Calculated properties

crystal; space group; case; method; remark; result
reaction MoI4(g) + 1/2 Si2H6(g) → Mo(s) + SiI4(g) + 3/2 H2(g); -; -; RPBE//rev-vdW-DF2; this method missed its lab check, putting depositions too far uphill; "reaction energy without zero-point or thermal corrections -1.25 eV; thermodynamic driving force as ΔG of reaction at 200 °C, each gas at 1 bar -1.61 eV; thermodynamic driving force as ΔG of reaction at 300 °C, each gas at 1 bar -1.67 eV; thermodynamic driving force as ΔG of reaction at 400 °C, each gas at 1 bar -1.73 eV"
the (11-21) twin boundary in WC-type MoP; -; -; PBEsol + Landauer transport; the same calculation in r2SCAN missed its lab check on pure metals' clean boundaries; "areal resistance 1.07 fΩ m²; R̄ 41.5 %; Landauer conductance per unit area 0.3877 ×10¹⁵ S/m²"
anatase titanium dioxide; I4₁/amd, No. 141; Ni interstitial; HSE06; -; "distance between Ni and its nearest neighbor O in the +4 charge state 1.83 Å; distance between Ni and its nearest neighbor O in the +3 charge state 1.78 Å; distance between Ni and its nearest neighbor O in the +2 charge state 1.95 Å; distance between Ni and its nearest neighbor O in the +1 charge state 1.98 Å"
a-InGaZnO₄ obtained at a quenching rate of 3 K ps⁻¹; -; Zn atom (bonded to 5 O at 1.96 to 2.40 Å), defect-free, melt-quenched sample 2; LAK on r2SCAN geometries; "such values missed their lab check; a learned potential made the glass"; nuclear quadrupole coupling constant C_Q of ⁶⁷Zn -27.7 MHz
HfI₄ adsorbate on a clean NiSi(010) substrate, space group Pnma (No. 62, standard setting), b shortest; -; intact molecule, surface coverage 0.89 nm^-2; rev-vdW-DF2; "may include a relaxation of the slab itself; partly dissociated, with a bond stretched by over 18%; the thin slab distorts; the surface is metastable, as it has a lower form; at best metastable, as a reacted form is lower in r2SCAN+rVV10"; min. d(Hf–Si), adsorbate Hf to surface Si 2.64 Å
reaction Al(C2H5)3Cl* + Ti(N(CH3)2)2Cl* → Ti(N(CH3)2)2(C2H5)Cl* + Al(C2H5)2Cl* on Al-terminated γ-TiAl(110); -; -; RPBE//rev-vdW-DF2; this method puts whole depositions too far uphill; surface reaction energy ΔE, each adsorbate in its own cell 0.26 eV
gas-phase dissociative ionization e⁻ + AlHEt2 → AlHEt⁺ + C2H5 + 2 e⁻; -; -; ωB97M-V//ωB97X-D3(BJ); not checked against measurements; reaction threshold energy from thermochemistry at 0 K 9.71 eV
benzene adsorbed on α-cristobalite SiO2(101) with 4.9 single silanols per nm²; -; coverage 0.61 per nm², intact; RPBE-D3//r2SCAN+rVV10; the same calculation in r2SCAN+rVV10 missed its lab check; E_slab+ads − E_slab − E_ads,free -0.52 eV
amorphous Ga-Zn mixed oxide with a molar Ga-to-Zn ratio of 1:1; -; "O atom (bonded to 2 Ga and 2 Zn; 2.74 Å from the defect) at interstitial H (charge -1; as H on metal; nearest metals Zn at 1.7 Å, Zn at 1.8 Å, Ga at 2.5 Å, Zn at 3.1 Å and Ga at 3.3 Å)"; HSE06 on r2SCAN geometries; "such values missed their lab check; a learned potential made the glass; usually not the lowest form at this charge; the sign means little, as η is near 1"; C_Q (e²qQ/h) of ¹⁷O 3.80 MHz
shorted SrRuO₃(001)/BaTiO₃(001)/SrRuO₃(001) MFM stack (tetragonal P4mm ferroelectric, SrO electrode termination); -; single-domain TiO₂-terminated slab at -2.2% biaxial misfit strain, 17 cation layers thick, cubic perovskite SrRuO₃ constrained to the slab's in-plane lattice, abrupt contacts; PBEsol with a finer k-mesh on r2SCAN+rVV10 geometries; "the same calculation in HSE06 missed its lab check; sensitive to spin; a band edge is near the Fermi level in r2SCAN+rVV10, so carriers may spill into the film"; "φBn at the interface where P points from the electrode into the film 1.07 eV; electron Schottky barrier height with polarization pointing toward the interface -0.04 eV; Schottky barrier for holes ΦBp (P away from the contact) 0.78 eV; hole Schottky barrier height with polarization pointing toward the interface 1.89 eV"
La in place of Hf paired with a vacancy of O at the 180° domain wall on (100) in polar orthorhombic (Pca21) HfO2; -; with the tetragonal pattern kept and the polar layers in register, charge +1, defect at (0, 0, 0) and (0.25, -0.25, 0.25) of the non-polar parent's cell, 3-fold O site, one defect per 51 Å² of wall, wall moving with oxygen staying in its cation tetrahedron; HSE06 on r2SCAN+rVV10 geometries; "not checked against measurements; depends on the cell's width"; pristine-wall migration barrier for the same area of wall 0.337 eV
electron ionization of gaseous Si₂H₅(NiPr₂) with neutral loss of NiPr₂ to leave Si₂H₅⁺ and 2 free electrons; -; parent molecule: (diisopropylamino)disilane; r2SCAN-D4//ωB97X-D3(BJ); not checked against measurements; reaction threshold energy from thermochemistry at 0 K 11.10 eV
N on H-saturated Ge(100)-2×1 (one H per dimer atom); -; coverage of 0.78 nm⁻²; ωB97M-V//r2SCAN+rVV10; "not checked against measurements; at best metastable, as a reacted form is lower in r2SCAN+rVV10; a bond of the surface opens"; "E_slab+ads − E_slab − E_ads,free -3.02 eV; adsorption energy referenced to half a gas-phase N₂ molecule 1.99 eV"
H-covered Si(001)-2×1 with unrebonded SB steps; -; reaction H* + H* → H2(g) (recombinative desorption) at two neighbouring atoms of a step's edge (Si-H and Si-H), 4.73 nm² cell; transition-state theory on r2SCAN+rVV10; "this method missed its lab check on barriers; a spin crossing wasn't calculated"; "log10 of the rate constant in s⁻¹ at 400 °C -3.7; log10 of the rate constant in s⁻¹ at 600 °C 0.4; log10 of the rate constant in s⁻¹ at 800 °C 2.9; log10 of the rate constant in s⁻¹ at 1000 °C 4.7"
bare C54-TiSi2(001); -; C atom (bonded to 3 C, and to Ti of the surface) of intact adsorbed Pt(MeCp)Me3, coverage 0.64 per nm²; RPBE ΔSCF on r2SCAN+rVV10 geometries; "its lab check passed, but had no case like this; the thin slab distorts; the surface is metastable, as it has a lower form; partly dissociated, with a bond stretched by over 18%; at best metastable, as a reacted form is lower"; C 1s binding energy (referenced to the Fermi level, calibrated to one measured line) 284.30 eV
reaction NH* + O* → OH* + N* on Si-terminated CoSi2(111) precovered with 16.1 Si per nm²; -; in-plane cell area 1.12 nm²; harmonic transition-state theory on r2SCAN+rVV10//rev-vdW-DF2; the same calculation in rev-vdW-DF2 missed its lab check on clean surfaces' barriers; "log10 of the forward reaction rate per site in s⁻¹ at unit coverages and 200 °C 8.1; log10 of the forward reaction rate per site in s⁻¹ at unit coverages and 300 °C 9.0; log10 of the forward reaction rate per site in s⁻¹ at unit coverages and 400 °C 9.6"
clean W(110); -; "MoCl5 adsorbed on a full inhibitor layer of 1,2-ethanedithiol (bound by ethanedithiol → C2H4* + 2 S* + H2; 2.0 per nm²), A = 1.48 nm² per cell"; rev-vdW-DF2//r2SCAN+rVV10; not checked against measurements; molecular adsorption energy (negative if bound) -1.13 eV
loss of one H atom from adsorbed CH₄ to the Rh(111) surface, leaving CH₃* and H*; -; -; rev-vdW-DF2; -; "breaking C-H bond distance at the TS 1.55 Å; magnitude of the imaginary frequency at the transition state in the rigid-slab approximation 901 cm⁻¹; net adsorbate charge at the transition state from Bader analysis -0.01 e; ZPE correction to the forward barrier -0.13 eV"
monoclinic HfO2; P21/c; C on O's site next to a vacancy of O, charge +1, spin 1/2, on the O site with 4 Hf at a mean 2.20 Å and the O site with 3 Hf at a mean 2.08 Å, about C1 symmetry, nucleus: C with 4 Hf at 2.12 to 2.37 Å, part of the defect and with the most spin; r2SCAN on HSE06 geometries; this charge is never the stable one; spin density integrated over the atom's Voronoi cell 0.676 electrons
amorphous In-Ga-Zn oxide (In:Ga:Zn = 1:3:2); -; "O atom (bonded to 2 Ga and 1 Zn; 2.64 Å from the defect) at an O vacancy holding one H (charge -1; as H on metal; the missing O was bonded to 3 Ga; nearest metals Ga at 1.4 Å, In at 2.1 Å, Zn at 2.4 Å, Ga at 3.3 Å and Ga at 3.4 Å)"; r2SCAN; "not checked against measurements; a learned potential made the glass; metals trap two of the electrons, and in HSE06 such forms are almost never as stable as charge +1; without the cell's charged background, about 0.2 eV higher per unit of positive charge; with the core hole its sign may differ"; "O 1s BE shift (initial state only) vs. mean O BE of the defect-free film -0.25 eV; change in the atom's initial-state O 1s binding energy on introducing the defect -0.44 eV"
zirconium–palladium neutral-atom pair in isolation; -; most stable electronic state found, E = 0 for the dissociated atoms; scalar-relativistic ωB97M-V; not checked against measurements; two-body interaction energy at 2.2 Å separation -1.945 eV
amorphous In-Ga-Zn oxide (In:Ga:Zn = 2:1:2); -; "O atom (bonded to 2 In, 1 Ga and 1 Zn; to 1 In, 1 Ga and 2 Zn without the defect; 2.23 Å from the defect) at an O vacancy holding one H (charge -1; as H on metal; the missing O was bonded to 1 In, 1 Ga and 2 Zn; nearest metals Ga at 1.5 Å, In at 1.9 Å, Zn at 2.2 Å, In at 3.0 Å and In at 3.6 Å)"; HSE06 on r2SCAN geometries; "such values missed their lab check; a learned potential made the glass; metals trap two of the electrons, and in HSE06 such forms are almost never as stable as charge +1"; C_Q (e²qQ/h) of ¹⁷O 2.58 MHz
heavily aluminum-doped silicon (Fd-3m, 3.12% of sites substituted, 1.5×10²¹ cm⁻³); -; periodically doped with neutral impurities, r2SCAN cell parameters from before doping, excluding SOC; HSE06 on r2SCAN geometries; not checked against measurements; "dopant-induced VB edge shift (host-core reference) 0.208 eV; retained spectral weight at the valence band maximum (VBM) 93 %; Al contribution to the valence band maximum 4.9 %; EC(doped) − EC(undoped) with the host cores aligned 0.079 eV; spectral weight retained by the conduction band edge 99 %; CBM weight on Al 2.2 %"
platinum silicide (PtSi); Pnma, No. 62; unsupported (010) film with a thickness of 0.72 nm, made, d = 4 ML, current parallel to [100], T = 300 K; RPBE on rescaled r2SCAN geometries; not checked against measurements; "ballistic conductance normalised to width 4.67 G₀/nm; Sharvin conductance per unit area 0.496 ×10¹⁵ S/m²; ballistic conductance per unit area relative to bulk 1.14; fraction of bulk conductivity at the same constant scattering time 0.663"
ZrN; Fm-3m; F migration by the interstitial mechanism, under 1 bar of F2, as if the solution stayed dilute and no compound formed; r2SCAN + harmonic transition-state theory; "not checked against measurements; beyond the dilute limit, so only a formal value"; log10 P (permeability in atoms/m/s, T = 100 °C) -3.4
palladium (Pd); Fm3̄m, No. 225; N bound to a monovacancy, N coordinated by 5 Pd, vacancy formation energy included, N referenced to gas-phase N₂; r2SCAN+rVV10 on rescaled r2SCAN geometries; "not checked against measurements; run without spin, though r2SCAN would give the crystal moments"; "solution energy E_sol excluding zero-point energy 2.19 eV; zero-point-corrected dissolution energy (zero-point term from r²SCAN) 2.21 eV"
aqueous cleavage of the Si-H bond of Si-H on the dimer of a nine-atom cage cut from Si(100) and capped with H (a cluster model of silicon) by water; -; 3 additional explicit water molecules, pure water, associative mechanism; LC-ωPBE-D3(BJ)/SMD//B3LYP-D4; this method missed its lab check; "activation free energy at 25 °C (largest rise from the reactants or any earlier minimum) 140.4 kJ mol⁻¹; log10 of the per-bond transition state theory rate in s⁻¹ at 25 °C in pure H2O -11.8"
Al at the Ru(0001)/TiN(111) coincidence interface with N-terminated TiN; -; 1 solute per 1.01 nm², 16:13 surface unit cell match, twist angle 13.9°, TiN strain 0.3% and 0.3%; PBEsol; "not checked against measurements; an idealized interface, with no sites tried inside the TiN"; ΔE_seg for the most stable segregation site, bulk Ru substitutional reference (negative = attractive) -0.98 eV
pseudomorphic Os/V(100); -; -; r2SCAN+rVV10 in VASP; "this method missed its lab check on wetting; the slab's magnetism may be an artefact"; "−E_ads per atom for the first monolayer, relative to free atoms (positive = bound) 8.86 eV; energy cost per atom of placing the first monolayer in the second layer, with the substrate's top layer above it -0.67 eV"
a-Al₂O₃ functionalized with OH at 7.2 groups/nm²; -; C atom (bonded to 2 H, and to O and Al of the surface) of intact adsorbed CH2, surface coverage 0.90 nm⁻²; PBEsol ΔSCF on r2SCAN+rVV10 geometries; "one small patch, and a learned potential made the glass; the surface is metastable, as it has a lower form; at best metastable, as a reacted form is lower; a bond of the surface opens"; C 1s BE (vs. E_vac of the adsorbate-free surface, one-point calibration to experiment) 290.38 eV
bare AlN(10-10); -; "surface Al atom (bonded to 3 N, and to O of the adsorbate; 0.1 Å below the adsorbate-free surface's top heavy atom) beside intact adsorbed EtOH, coverage 1.08 per nm²"; HSE06 ΔSCF on r2SCAN+rVV10 geometries; "its lab check passed, but had no case like this; its calibration, in a metal, may not carry over; at best metastable, as a reacted form is lower"; Al 2p3/2 BE (vs. E_vac of the adsorbate-free surface, one-point calibration to experiment) 78.06 eV
reaction cyclo[C(CH2CH3)CH2CH2CHCH]* → EtCpH* + H* on Al/Co-terminated CoAl(110); -; EtCpH: 1-ethylcyclopentadiene; harmonic transition-state theory on optB88-vdW//rev-vdW-DF2; the same calculation in rev-vdW-DF2 missed its lab check on barriers; "log₁₀ of the forward rate constant kf (s⁻¹) at 200 °C 7.8; log₁₀ of the forward rate constant kf (s⁻¹) at 300 °C 8.7; log₁₀ of the forward rate constant kf (s⁻¹) at 400 °C 9.3; log10 kb (s⁻¹ per site, unit coverages) at 300 °C 2.9"